Calculated properties

| formula | symmetry | case | theory | remark | surface formation energy [J/m²] |
|---|---|---|---|---|---|
| KSrNb2O6 | P4/mmm, tetragonal | (110) surface plane | r2SCAN | - | 1.1 |
| Ti2SnO6 | P42/mnm, tetragonal | (110) surface plane | r²SCAN+rVV10 | - | 1.0 |
| Fe5C2 | C2/c | (100) surface | r2SCAN | - | 2.1 |
| LiBaSb | P63/mmc, hexagonal | (10-11) surface plane | r²SCAN+rVV10 | perhaps lowered by a distortion | 0.7 |
| MgSnAsP | I212121, orthorhombic | (103) surface plane | r²SCAN+rVV10 | may be polar | 0.9 |
| Na3SbO4 | P2/c, monoclinic | (10-1) surface plane | r2SCAN | - | 0.7 |
| Cu3AsSe3S | Cm, monoclinic | (10-1) surface plane | r2SCAN | - | 0.3 |
| In3SbTe3 | Cm, monoclinic | (001) surface plane | r²SCAN+rVV10 | may be polar | 0.5 |